benzene adsorbed on Ru(0001), with a full layer of H in fcc hollows, adsorbed without dissociation, 0.99/nm²
functional: r2SCAN+rVV10
smallest interatomic distance between non-bonded adsorbate C and surface Ru atoms: 3.74 Å